DFT results

Q: What does r²SCAN+rVV10 give for Be13Cu2Te14 (170) (space group P222_1)?
A: The E_vac − E_VBM is 4.92 eV.

Task: estimate the time-dependent r²SCAN result for GaScMnS4 (space group Pnma).
Answer: main peak position of the TDDFT energy-loss function 19.2 eV

Q: What does r2SCAN give for the (107) surface of TaW2Si6 (space group I4/mmm)?
A: The surface energy σ is 2.36 J/m2.

Task: estimate the r2SCAN result for SnCo2Hf2Sb (space group P-4m2).
Answer: direction-averaged CLTE at room temperature (full QHA with r2SCAN) 8.4 ×10⁻⁶ K⁻¹ and percentage of the positive CTE contribution offset by negative-Grüneisen modes at room temperature (r2SCAN) 0.00 %